| Formula | Symmetry | Method | Remark | Result |
|---|---|---|---|---|
| InAlSe$_2$Te | Cm | rVV10 | without LO-TO splitting | maximum zone-center phonon frequency (no LO-TO splitting) 296 cm^-1 |
| W$_2$Ru$_6$Al$_3$Ga | I4mm | PBEsol | - | density ρ 11.37 g cm⁻³; mean nearest-neighbour (NN) spacing 2.596 Å; cell parameter a 4.241 Å; unit cell dimension c 18.27 Å; average distance from Al to its 14 nearest neighbors 2.769 Å; average distance from Ga to its 14 nearest neighbors 2.770 Å |